Simulation summary

Ca2Ir5B4 [Fmmm], Au substituting for Ir (site 3 of 3), 1 in 15
functional: AM05
density of states within about 0.4 eV of the Fermi level: 0.194 states/eV per atom

Mg3Ni4P4 [C2/m], Al substitutional on Ni (Al_Ni), 1-in-12 replacement
functional: r2SCAN meta-GGA
density of states within about 0.4 eV of the Fermi level: 0.356 states/eV per atom

Pd12Ag3Ga [P4/mmm]
functional: optPBE-vdW
density of states within about 0.4 eV of the Fermi level: 0.937 states/eV per atom

TaSnS2Se2 [P-3m1], N substitutional on S (N_S), 1-in-8 replacement
functional: r2SCAN+D3(BJ)
density of states within about 0.4 eV of the Fermi level: 0.314 states/eV per atom